Computed values

Compound & Space group & Case & Method & Remark & Result \\
\hline
orthorhombic palladium diselenide(001) surface & Pbca, No. 61 & Se termination above Pd & r²SCAN+rVV10 & - & outer atoms move out from slab middle (Se) 0.00 Å \\
HfO2 & Pca21 & Zr on Hf's site next to interstitial O & PBE0 & the host may rearrange around Zr_Hf–O_i(+2) & transition level above valence band (+2/0) 1.27 eV \\
Co$_6$Ge$_2$B(031) surface & Amm2, No. 38 & 2 Co termination above Ge & r²SCAN & - & work function 4.43 eV \\
CaF2 & Fm-3m & vacancy of Ca next to interstitial H & r²SCAN & the host may rearrange around v_Ca–H_i(+1); the host may rearrange around v_Ca(0) & binding energy (positive if they attract) (v_Ca(0) + H_i(+1) → v_Ca–H_i(+1)) 1.37 eV \\
HfZrN$_2$(10$\bar{1}$0) surface & P6$_3$/mmc, No. 194 & Zr (out of ZrN$_2$) termination above 2 N (out of ZrN$_2$) and 2 Hf & r²SCAN & - & work function 3.12 eV \\
BaNbSbO$_6$ & P$\bar{3}$1c, No. 163 & $\mathrm{Cr_{Nb}}$ & r²SCAN with HSE06 band edges & - & zero phonon line (hole capture at charge -1) 2.48 eV; relaxation energy (hole capture at charge -1) 0.88 eV; mean phonon energy (hole capture at charge -1) 65 meV; lower bound on the Huang Rhys factor (hole capture at charge -1) 13.6; classical barrier to nonradiative capture (hole capture at charge -1) 0.73 eV; emission peak if radiative (hole capture at charge -1) 1.60 eV \\
YS$_{0.5}$N$_{0.5}$ & Fm$\bar{3}$m, No. 225 & randomly substituted solid solution & r²SCAN & - & mixing energy 82.7 meV/atom; interaction parameter 0.662 eV per shared site; density 5.20 g/cm³; volume above Vegard's law 1.1 % \\
sinoite (disilicon dinitride oxide) & - & $\mathrm{Ge_{Si}}$, under the most favorable growth conditions for the defect & r²SCAN with HSE06 band edges & - & formation energy with Fermi level at valence band top (charge 0) 1.48 eV; formation energy with Fermi level at valence band top (charge -1) 7.29 eV; formation energy with Fermi level at valence band top (charge -2) 12.02 eV; formation energy with Fermi level at valence band top (charge -3) 18.88 eV; formation energy with Fermi level at valence band top (charge -4) 25.68 eV \\